Simulation summary

- Sn$_{2}$BiNbO$_{6}$ (No. 25): rVV10 unit cell dimension a 3.924 Å, unit cell dimension b 8.025 Å, lattice parameter c 5.416 Å, mass per unit volume 6.186 g/cm3, mean nearest-neighbor separation 2.078 Å
- MnCoNi6 (R-3m): PBEsol unit cell dimension a 3.929 Å, lattice parameter c 19.23 Å, mass per unit volume 9.032 g/cm3, mean nearest-neighbor separation 2.391 Å, distance from manganese to the closest atom in its first coordination shell 2.411 Å, distance from Mn to its farthest first-shell neighbor 2.412 Å
- GeSc$_{2}$TiO$_{6}$ (No. 146), -1% biaxial strain in the (0001) plane: LDA unit cell dimension a 5.184 Å, lattice parameter c 14.53 Å, mass per unit volume 4.513 g/cm3, mean nearest-neighbor separation 1.972 Å, distance from oxygen to the closest atom in its first coordination shell 1.865 Å, distance from O to its farthest first-shell neighbor 2.180 Å
- CdIn$_{2}$GeO$_{6}$ (No. 187), at 5 GPa: PBE unit cell dimension a 3.504 Å, lattice parameter c 12.33 Å, mass per unit volume 6.468 g/cm3, mean nearest-neighbor separation 1.999 Å, distance from germanium to the closest atom in its first coordination shell 1.789 Å, distance from Ge to its farthest first-shell neighbor 2.023 Å
- Rb$_{2}$NaBiCl$_{6}$ (No. 123), +1% biaxial strain in the (001) plane: PBE unit cell dimension a 5.517 Å, lattice parameter c 11.35 Å, mass per unit volume 2.960 g/cm3, mean nearest-neighbor separation 2.863 Å, distance from chlorine to the closest atom in its first coordination shell 2.666 Å, distance from Cl to its farthest first-shell neighbor 2.758 Å
- La$_{2}$YLuO$_{6}$ (No. 156), -0.75% biaxial strain in the (0001) plane: PBEsol unit cell dimension a 3.727 Å, lattice parameter c 11.87 Å, mass per unit volume 7.420 g/cm3, mean nearest-neighbor separation 2.278 Å, distance from lutetium to the closest atom in its first coordination shell 2.128 Å, distance from Lu to its farthest first-shell neighbor 2.186 Å
- BAlPSb (No. 160), at 4 GPa: PBEsol unit cell dimension a 3.120 Å, lattice parameter c 23.98 Å, mass per unit volume 4.697 g/cm3, mean nearest-neighbor separation 2.142 Å
- SnPbGe$_{2}$Si$_{16}$ (No. 6): PBE unit cell dimension a 6.831 Å, unit cell dimension b 4.003 Å, lattice parameter c 16.41 Å, mass per unit volume 3.438 g/cm3, mean nearest-neighbor separation 2.392 Å, ∠(a, c) of the conventional cell 97.70 deg